Calculated properties

ScIn2Al3N6 (space group P3m1) by revPBE → calculated band gap 0.85 eV
Mg4H2O5 (space group P-3m1) by PBE+D3(BJ) → lattice constant a 3.021 Å, lattice constant c 11.89 Å, density 3.166 g/cm³, mean distance to the nearest neighbour 1.688 Å, mean spacing of the layers 11.89 Å
zincblende AlN (110) surface, 9.3 Å slab by GGA-PBEsol → ionization energy 5.73 eV; vs experiment: AlN (P63mc): ionisation energy 9.5 eV (air-exposed epitaxial film, unchanged after sputter and anneal, synchrotron ARUPS)
Mg2Cu (space group Fddd), (010) surface, 4.5 Å film by r²SCAN → surface energy 1.06 J/m2
Al2TeSe, substitutional As impurity at the Te site (As_Te) in a sheet, site fraction 1/9 by GGA-PBE (remark: doubtful) → ionization energy 5.18 eV
IrCoAl2, (110) surface slab, slab thickness of about 8 Å by GGA-PBEsol → lattice constant a 4.130 Å, lattice constant b 5.840 Å, mean distance to the nearest neighbour 2.485 Å, height between the outermost atoms 6.422 Å
CsCl-type KBr, substitutional Se impurity at the Br site (Se_Br), site fraction 1/16 by GGA-PBEsol → net spin moment of the cell 1 μB, largest spin moment on one atom 0.642 μB
TiAs (space group P6_3/mmc), substitutional Ta impurity at the Ti site (Ta_Ti), site fraction 1/16 by GGA-PBE → lattice constant a 3.658 Å, lattice constant c 12.07 Å, mean distance from the doped site to its 6 nearest neighbours 2.625 Å, change in volume per atom 0.225 %